pristine Mo(110), reaction Ru(tmm)(CO)3 → Ru(tmm)(CO)2* + CO* (Ru(tmm)(CO)3 = tricarbonyl(trimethylenemethane)ruthenium) at a full inhibitor layer of acetylacetone (enol) (bound by Hacac → C5H7O2* + ½ H2; 3.3 per nm²), less one molecule per cell,, surface cell area 1.54 nm², p = 10 Pa
functional: transition-state theory on rev-vdW-DF2//r²SCAN+rVV10
remark: not checked against measurements; from a constrained structure, not a true saddle; the top may be a constrained point on the way into the layer; the top may be too high; with estimated vibrations
base-10 logarithm of the unimolecular rate constant from the adsorbed state in s⁻¹ at 250 °C: 5.3
log10 of the rate constant of the reverse reaction in s⁻¹ at 250 °C: 0.2
log10 of the one-way (forward) rate per site in s⁻¹ at 250 °C, with no reverse reaction: -4.8

disordered RuO2/Ru(0001) with 3.8 OH nm⁻², a stand-in for ruthenium's native oxide, reaction Mo(NtBu)2(NMe2)2 → Mo(NtBu)2(NMe2)* + NMe2* (Mo(NtBu)2(NMe2)2 = bis(tert-butylimido)bis(dimethylamido)molybdenum), surface cell area 1.57 nm², p = 10 Pa
functional: transition-state theory on rev-vdW-DF2//r²SCAN+rVV10
remark: this method missed its lab check on sticking probabilities; includes a change of the surface's moments; its electronic state is in doubt; one patch of a glass that a learned potential made; with estimated vibrations
base-10 logarithm of the unimolecular rate constant from the adsorbed state in s⁻¹ at 250 °C: -5.3

native oxide of tungsten, modeled as amorphous WO3 with 4.1 OH per nm², reaction Si(nPr)(OMe)3 → Si(nPr)(OMe)2* + OMe* (Si(nPr)(OMe)3 = trimethoxy(propyl)silane), surface cell area 1.46 nm², p = 10 Pa
functional: transition-state theory on optB88-vdW//r²SCAN+rVV10
remark: r2SCAN+rVV10 missed its lab check on sticking probabilities; a higher saddle may lie on the way; an unconfirmed saddle; from a constrained structure, not a true saddle; one patch of a glass that a learned potential made; with estimated vibrations
base-10 logarithm of the unimolecular rate constant from the adsorbed state in s⁻¹ at 250 °C: 1.1

bare TiN(100), reaction [C11H19O2]* + Ru(EtCp)2 → EtCp* + [C11H19O2]Ru(EtCp)* (Ru(EtCp)2 = bis(ethylcyclopentadienyl)ruthenium) at a full inhibitor layer of 2,2,6,6-tetramethyl-3,5-heptanedione (enol) (bound by Hthd → C11H19O2* + ½ H2; 1.7 per nm²), less one molecule per cell,, 1.78 nm² cell, gas at 10 Pa
functional: transition-state theory on rev-vdW-DF2//r²SCAN+rVV10
remark: not checked against measurements; from a constrained structure, not a true saddle; its electronic state is in doubt; with estimated vibrations
base-10 logarithm of the unimolecular rate constant from the adsorbed state in s⁻¹ at 250 °C: -39.8